Simulation summary

Crystal & Symmetry & Case & Theory & Remark & Result \\
\hline
InSn2 & I4/mmm & (001) surface, 22.1 Å film & HSE06 & - & D(E) averaged from about 0.2 eV below to about 0.2 eV above E_F 0.387 states/eV per atom \\
ZnAlNO & No. 29 & As on the N site, 1/8 substitution & HSE06 & - & ΔE_sub 3.67 eV \\
UNCl & P4/nmm & S substituting for N, 1 in 8 & OFR2 & doubtful & D(E) averaged from about 0.4 eV below to about 0.4 eV above E_F 0.925 states/eV per atom; near-E_F spin polarization 97.76 % \\
Ba5In2Sn & No. 69 & Zn on the Sn site, 1/4 substitution & r²SCAN+SOC & - & D(E) averaged from about 0.4 eV below to about 0.4 eV above E_F 0.995 states/eV per atom \\
Pb2CdSe3 & No. 164 & - & PBEsol & without LO-TO splitting & ω_max(Γ) 152 cm⁻¹ \\
TaSnSe4 & No. 12 & - & rVV10 & - & volume per atom 25.8 Å³ per atom \\
Hf2N2Se & No. 71 & (100) face, t_film = 3.6 Å & HSE06 & - & calculated bandgap energy 2.33 eV \\
monoclinic barium orthotitanate & - & Se on the Ti site, 1/4 substitution & MACE-MPA-0 (machine-learned potential) & - & ΔE_sub 7.54 eV \\
Nb3Si2 & No. 127 & - & optB86b-vdW & - & D(E) averaged from about 0.4 eV below to about 0.4 eV above E_F 0.598 states/eV per atom \\
Sc2In2AlN5 & No. 166 & Ti on the Sc site, 1/8 substitution & PBEsol & - & ΔE_sub 1.21 eV \\
TiMo6 & No. 69 & (001) face, t_film = 15.4 Å & N12 & - & D(E) averaged from about 0.2 eV below to about 0.2 eV above E_F 0.845 states/eV per atom \\
Ag2CuPO4 & No. 1 & neutral Ag vacancy (5-fold site), 32 atoms/cell & PBEsol0 & - & total magnetic moment per cell 0.999 μ_B; maximum atom-resolved spin moment 0.729 μ_B \\
Ni2SeTe2 & No. 2 & (001) face, t_film = 19.9 Å & r2SCAN & - & average nearest-neighbor distance 2.418 Å; slab thickness d between the centres of the outermost atoms 18.59 Å; closest atom–atom distance 2.316 Å \\
Li3VOF5 & No. 1 & - & r2SCAN & - & maximum atom-resolved spin moment 0.803 μ_B \\
InGa5Al2N8 & No. 21 & neutral N-on-Ga antisite (site 2 of 3), 32 atoms per supercell, pure elements as reference & r2SCAN & - & defect formation energy 7.40 eV \\
CaYIr & No. 216 & (110) face, t_film = 16.6 Å & HSE06 & doubtful: it includes the strain energy of another functional's geometry & E_surf 0.88 J/m2 \\